First-principles data

- MnTi(BO3)2 (space group R-3, #148): r2SCAN+U net spin moment 0.00 Bohr magnetons per atom
- K4Au2BiSb (space group Amm2): r2SCAN+rVV10 average atomic basin volume of potassium from Bader analysis 23.9 Å³, average atomic basin volume of gold from Bader analysis 37.1 Å³, average atomic basin volume of bismuth from Bader analysis 50.4 Å³, average atomic basin volume of antimony from Bader analysis 48.3 Å³
- V2CoAl (space group I4/mmm, #139): DFT (r2SCAN) reflectivity (450 nm) 60 %, reflectivity (550 nm) 60 %, reflectivity (633 nm) 56 %, reflectivity (650 nm) 56 %
- Ta4GaC2As (space group P-6m2, #187): DFT (r2SCAN) mean imaginary dielectric constant ε₂ due to interband transitions at wavelengths of 800 to 2500 nm 37
- IrPdGa2 (space group P4/mmm, #123): DFT (r2SCAN) Ir 5d contribution to N(EF) in states per eV per Ir atom 0.22, Pd 4d contribution to N(EF) in states per eV per Pd atom 0.19, Ga 4s contribution to N(EF) in states per eV per Ga atom 0.12, Ga 4p contribution to N(EF) in states per eV per Ga atom 0.15
- Ba2SrNbO6 (space group P21/c, #14): DFT (r2SCAN) logarithmic volume derivative of the magnetic moment 0.28, modulus of hydrostatic compression 102 GPa
- SrSn3Se4 (space group Cmmm): r2SCAN+rVV10 density of states at the Fermi level 0.002 per eV per atom
- NiHfSnS3 (space group Cmcm): r2SCAN+rVV10 electron occupation of the 3d subshell per nickel atom 8.8, occupied Ni 3d band center relative to the valence band maximum -2.09 eV, electron occupation of the 5d subshell per hafnium atom 2.8, electron occupation of the 5s subshell per tin atom 1.9, occupied Sn 5s band center relative to the valence band maximum -6.62 eV, electron occupation of the 5p subshell per tin atom 1.8
- HgRuBr2F4 (space group C2/m, #12): hybrid DFT (HSE06) computed band gap 2.33 eV
- Nb2MnCo3 (space group R-3m, #166): DFT (r2SCAN) largest sphere-integrated spin magnetic moment 2.71 Bohr magnetons
- FeRhIrGa (space group F-43m, #216): DFT (r2SCAN) imaginary part of the dielectric constant due to interband transitions at 0.5 eV 21, imaginary part of the dielectric constant due to interband transitions at 0.75 eV 15, imaginary part of the dielectric constant due to interband transitions at 1 eV 14, imaginary part of the dielectric constant due to interband transitions at 1.25 eV 15, imaginary part of the dielectric constant due to interband transitions at 1.5 eV 17, imaginary part of the dielectric constant due to interband transitions at 2 eV 26
- Cs5AsS4Br2 (space group Amm2, #38): r2SCAN+rVV10 average atomic basin volume of cesium from Bader analysis 39.6 Å³, average atomic basin volume of arsenic from Bader analysis 14.7 Å³, average atomic basin volume of sulfur from Bader analysis 38.2 Å³, average atomic basin volume of bromine from Bader analysis 44.3 Å³